DFT results

Q: What does PBEsol give for a Pt-on-Cu substitution (Pt(Cu)) (next to 6 Ag and 6 Cu) in Ag2 Cu7 [R-3] (1 out of 28)?
A: The substitution energy is -0.2 eV.

Task: estimate the HSE06 result for Re substituting for Nb in Nb3In [Pm-3n] (1 in 24) (remark: doubtful: it includes the strain energy of another functional's geometry).
Answer: substitution energy 0.0 eV

Task: estimate the PBEsol result for Pt substituting for Ni in NiWO4 [P2/c] (1 in 4) (remark: doubtful: a missing or small moment may come from starting with too little spin, or none).
Answer: substitution energy 2.2 eV

Q: What does r²SCAN give for a Pb-on-Al substitution (Pb(Al)) (site 2 of 4) in Al8 Hf3 W1 [R3m] (1 out of 32)?
A: The substitution energy is 2.8 eV.